Computed values

When holes in the valence band of ordered Hf0.5Zr0.5S3 (Pm) is calculated with r2SCAN+SOC, the highest power factor over relaxation time (300 K) is 15 ×10¹⁰ W/(m K² s), the highest power factor over relaxation time (600 K) is 36 ×10¹⁰ W/(m K² s) and the highest power factor over relaxation time (900 K) is 54 ×10¹⁰ W/(m K² s).

When La3BO3N2 (Pnma) is calculated with r2SCAN, the rms displacement at 298 K (La, a) is 0.071 Å, the rms displacement at 298 K (La, b) is 0.069 Å, the rms displacement at 298 K (La, c) is 0.070 Å, the rms displacement at 298 K (B, a) is 0.072 Å, the rms displacement at 298 K (B, b) is 0.071 Å and the rms displacement at 298 K (B, c) is 0.071 Å.

We ran r2SCAN on Zn3MoN4 (Pmn21) (remark: signs depend on the cell's orientation) and found that its ions' part of the Pockels coefficient (r51) is -0.64 pm/V, its ions' part of the Pockels coefficient (r13) is -0.57 pm/V, its ions' part of the Pockels coefficient (r33) is 0.03 pm/V, its ions' part of the Pockels coefficient (r23) is -0.24 pm/V and its ions' part of the Pockels coefficient (r42) is -0.15 pm/V.

When holes in the valence band of scheelite-type KReO4 is calculated with HSE06+SOC (remark: The holes are so heavy that they may hop rather than move in bands, which the calculation assumes), the Seebeck coefficient at 300 K (doping 1e+18 per cm³) is 780 μV/K, the Seebeck coefficient at 300 K (doping 1e+19 per cm³) is 582 μV/K, the Seebeck coefficient at 300 K (doping 1e+20 per cm³) is 386 μV/K and the Seebeck coefficient at 300 K (doping 1e+21 per cm³) is 206 μV/K.

We ran r2SCAN+rVV10 and r2SCAN on SnGeO3 (R-3) and found that its strongest Raman line is 119 cm-1, its strongest Raman line percent of area is 49, its strongest Raman line efficiency is 800 ×10⁻⁹ per cm per sr, its total Raman efficiency is 1600 ×10⁻⁹ per cm per sr and its mean electronic permittivity is 4.43.

When NaFe(SeO4)2 (C2/m) is calculated with r2SCAN+U and HSE06, the electronic permittivity is 3.09, the ionic permittivity is 6.07, the refractive index is 1.76, the birefringence is 0.123, the reflectance below the gap is 0.075 and the electronic polarisability is 15.7 Å³ per formula unit.

We ran HSE06+SOC on ZB InAs and found that its undoped conductivity over relaxation time (300 K) is 0.0022 ×10¹⁸ per Ω m s, its undoped conductivity over relaxation time (600 K) is 0.12 ×10¹⁸ per Ω m s and its undoped conductivity over relaxation time (900 K) is 0.55 ×10¹⁸ per Ω m s.

When holes in the valence band of skutterudite RhP3 is calculated with r2SCAN+SOC (remark: The undoped crystal's own electrons and holes change the coefficient by 10 μV/K or more up to 10²⁰ per cm³ at 300 K, up to 10²⁰ at 600 K and up to 10²⁰ at 900 K, and the second set's often at heavier doping and lower temperature too. Those values, of which some even have their sign reversed, hang on the overlap, and on giving electrons and holes the same relaxation time. r2SCAN can close a real gap. HSE06 gives these bands no gap), the highest power factor over relaxation time (300 K) is 0.62 ×10¹⁰ W/(m K² s), the highest power factor over relaxation time (600 K) is 2.1 ×10¹⁰ W/(m K² s) and the highest power factor over relaxation time (900 K) is 3.9 ×10¹⁰ W/(m K² s).

We ran r2SCAN on green phase BaY2CuO5 (at 300 K) and found that its frequency below which heat is carried (50%) is 55 cm-1 and its frequency below which heat is carried (90%) is 196 cm-1.

We ran r2SCAN+SOC on conduction-band electrons in Tb2SnS5 (Pbam) (remark: The undoped crystal's own electrons and holes change the coefficient by 10 μV/K or more up to 10¹⁸ per cm³ at 600 K and up to 10¹⁹ at 900 K, and the second set's often at heavier doping and lower temperature too. Those values hang on the gap, and on giving electrons and holes the same relaxation time. r2SCAN usually makes a gap too narrow. In the DFT code and without spin-orbit coupling, HSE06 gives these bands a gap of 0.93 eV) and found that its Seebeck coefficient at 300 K (doping 1e+18 per cm³) is -320 μV/K, its Seebeck coefficient at 300 K (doping 1e+19 per cm³) is -145 μV/K and its Seebeck coefficient at 300 K (doping 1e+20 per cm³) is -56 μV/K.

When holes in the valence band of CuAuSe4 (P21/m) is calculated with HSE06+SOC, the Seebeck coefficient at 300 K (doping 1e+18 per cm³) is 453 μV/K, the Seebeck coefficient at 300 K (doping 1e+19 per cm³) is 258 μV/K, the Seebeck coefficient at 300 K (doping 1e+20 per cm³) is 92 μV/K and the Seebeck coefficient at 300 K (doping 1e+21 per cm³) is 33 μV/K.

We ran HSE06+SOC on Bi2S3 (R-3c) and found that its undoped conductivity over relaxation time (a, 600 K) is 0.0032 ×10¹⁸ per Ω m s, its undoped conductivity over relaxation time (a, 900 K) is 0.083 ×10¹⁸ per Ω m s, its undoped conductivity over relaxation time (c, 600 K) is 0.0016 ×10¹⁸ per Ω m s and its undoped conductivity over relaxation time (c, 900 K) is 0.042 ×10¹⁸ per Ω m s.

When electrons in BiAuOS (C2/m) is calculated with HSE06+SOC, the Seebeck coefficient at 900 K (doping 1e+18 per cm³) is 41 μV/K, the Seebeck coefficient at 900 K (doping 1e+19 per cm³) is 6 μV/K and the Seebeck coefficient at 900 K (doping 1e+20 per cm³) is -87 μV/K.

We ran r2SCAN+U on Cs2TlFeF6 (Fm-3m) and found that its mean phonon frequency (Cs) is 54 cm-1, its mean phonon frequency (Tl) is 60 cm-1, its mean phonon frequency (Fe) is 279 cm-1 and its mean phonon frequency (F) is 221 cm-1.

We ran r2SCAN on Er3CrS6 (Pnnm) (at 300 K) and found that its lattice thermal conductivity is 2.6 W/(m K), its isotopically pure lattice thermal conductivity is 2.7 W/(m K), its lattice thermal conductivity in 100 nm grains is 1.9 W/(m K), its lattice thermal diffusivity is 1.4 mm²/s, its isochoric heat capacity is 1.94 MJ/(m³ K) and its heat capacity weighted anharmonic linewidth percent of frequency is 1.6.

We ran r2SCAN+rVV10 on (NH4)2S2O8 (P21/c) (remark: without LO-TO splitting) and found that its top optical phonon is 3454 cm-1.